Calculated properties

Ir(111), with a quarter layer of O in fcc hollows (2×2), Cl atom (bonded to Cl) of intact adsorbed Cl2, coverage 0.98 per nm²
functional: r2SCAN ΔSCF on r2SCAN+rVV10 geometries
remark: not checked against measurements; at best metastable, as a reacted form is lower
Cl 2p3/2 BE shift vs. Cl bound to Cl in Cl2(g), with the adsorbate-free surface's work function added: -6.27 eV
initial-state contribution to the Cl 2p3/2 core-level shift relative to Cl bonded to Cl in gas-phase Cl2 (work function of the adsorbate-free surface added): -1.42 eV
final-state effect on the chlorine 2p3/2 core-level shift from chlorine bonded to another Cl atom in an isolated Cl2 molecule after vacuum-level alignment with the adsorbate-free surface's work function: -4.85 eV